DFT results

* CsRbCd2Sb2 (#99), Li dopant on a Cd site (LiCd), substituted fraction x = 1/8: r2SCAN meta-GGA density of states within about 0.4 eV of the Fermi energy 0.282 states/eV per atom